Simulation summary

r2SCAN+rVV10 gives Ni7SbAs2 (space group P63cm) an atomic volume of 12 Å^3/atom.

r2SCAN meta-GGA predicts that Pd5Sc6 (100) (space group Immm) has a surface energy per unit area of 1.3 J/m2.

HSE06 hybrid DFT gives CsHoTe2 (space group P6_3/mmc) (remark: 4f levels left out) a calculated band gap Eg of 1.9 eV.

r2SCAN meta-GGA predicts that Mn3Ta5 (104) (space group P4/mmm) (ISPIN = 1) has a surface energy per unit area of 3.0 J/m2.